PBE gives Cl substituting for O (next to 1 Cu, 1 Ga and 2 In) in Cu2InGaO4 (Pnnm) (12.5% Cl) a theoretical gap between the highest occupied and lowest unoccupied levels of 0.000 eV.